When HfS (P63/mmc) is calculated with SevenNet-0 (machine-learned potential), the single-crystal elastic constant C44 is 59.39 GPa, the VRH Poisson's ratio is 0.319, the longitudinal wave velocity of the polycrystalline aggregate is 4.699 km s⁻¹, the speed of sound (shear waves, polycrystal) is 2.424 km s⁻¹ and the θ_D^el is 313.9 K.

When Ti6MnCo (I4/mmm) is calculated with SevenNet-0 (machine-learned potential), the single-crystal elastic constant C44 is 35.23 GPa, the VRH Poisson's ratio is 0.395, the longitudinal wave velocity of the polycrystalline aggregate is 5.216 km s⁻¹, the speed of sound (shear waves, polycrystal) is 2.172 km s⁻¹ and the θ_D^el is 292.7 K.

When CaSiSeO6 (P312, trigonal) is calculated with SevenNet-l3i5 (machine-learned potential), the single-crystal elastic constant C44 is 44.76 GPa, the VRH Poisson's ratio is 0.278, the longitudinal wave velocity of the polycrystalline aggregate is 7.183 km s⁻¹, the speed of sound (shear waves, polycrystal) is 3.982 km s⁻¹ and the θ_D^el is 586.7 K.

When Zr3CrSe6 (R-3, rhombohedral) is calculated with PET-OMat-S (machine-learned potential), the single-crystal elastic constant C44 is 47.54 GPa, the VRH Poisson's ratio is 0.165, the longitudinal wave velocity of the polycrystalline aggregate is 4.159 km s⁻¹, the speed of sound (shear waves, polycrystal) is 2.634 km s⁻¹ and the θ_D^el is 306.1 K.

When NiCd3 (Pm-3m, cubic) is calculated with DFT (PBEsol), the single-crystal elastic constant C44 is 46.74 GPa, the VRH Poisson's ratio is 0.359, the longitudinal wave velocity of the polycrystalline aggregate is 3.823 km s⁻¹, the speed of sound (shear waves, polycrystal) is 1.792 km s⁻¹ and the θ_D^el is 232.9 K.

When ScPd2Co (P4/mmm, tetragonal) is calculated with MACE-MPA-0 (machine-learned potential), the single-crystal elastic constant C44 is 80.94 GPa, the VRH Poisson's ratio is 0.305, the longitudinal wave velocity of the polycrystalline aggregate is 5.053 km s⁻¹, the speed of sound (shear waves, polycrystal) is 2.679 km s⁻¹ and the θ_D^el is 359.1 K.

When MnPt5Zn4 (P4/mmm) is calculated with MACE-MPA-0 (machine-learned potential), the single-crystal elastic constant C44 is 83.33 GPa, the VRH Poisson's ratio is 0.332, the longitudinal wave velocity of the polycrystalline aggregate is 4.273 km s⁻¹, the speed of sound (shear waves, polycrystal) is 2.143 km s⁻¹ and the θ_D^el is 292.5 K.

We ran SevenNet-l3i5 (machine-learned potential) on Pt2Te (P6_3/mmc, hexagonal) and found that its single-crystal elastic constant C44 is 38.88 GPa, its VRH Poisson's ratio is 0.402, its longitudinal wave velocity of the polycrystalline aggregate is 3.617 km s⁻¹, its speed of sound (shear waves, polycrystal) is 1.464 km s⁻¹ and its θ_D^el is 181.4 K.

When Sr2AsI (R-3m, rhombohedral) is calculated with PET-OMat-S (machine-learned potential), the single-crystal elastic constant C44 is 13.79 GPa, the VRH Poisson's ratio is 0.244, the longitudinal wave velocity of the polycrystalline aggregate is 3.282 km s⁻¹, the speed of sound (shear waves, polycrystal) is 1.908 km s⁻¹ and the θ_D^el is 189.5 K.

When WO3 (R-3c, rhombohedral) (in the unit cell of TeO3) is calculated with DFT (PBEsol), the single-crystal elastic constant C44 is 93.56 GPa, the VRH Poisson's ratio is 0.102, the longitudinal wave velocity of the polycrystalline aggregate is 4.820 km s⁻¹, the speed of sound (shear waves, polycrystal) is 3.210 km s⁻¹ and the θ_D^el is 460.4 K. Measurements on unstrained WO3 (phase not stated) find a Debye temperature of 380 K (1 to 55 K, calorimetric, heat capacity).

We ran MACE-MPA-0 (machine-learned potential) on Au2Pb5 (R-3m) and found that its single-crystal elastic constant C44 is 13.63 GPa, its VRH Poisson's ratio is 0.414, its longitudinal wave velocity of the polycrystalline aggregate is 2.160 km s⁻¹, its speed of sound (shear waves, polycrystal) is 0.829 km s⁻¹ and its θ_D^el is 89.88 K.

When KInBiH (P3m1) is calculated with PET-OMat-S (machine-learned potential), the single-crystal elastic constant C44 is 11.24 GPa, the VRH Poisson's ratio is 0.205, the longitudinal wave velocity of the polycrystalline aggregate is 2.841 km s⁻¹, the speed of sound (shear waves, polycrystal) is 1.730 km s⁻¹ and the θ_D^el is 181.8 K.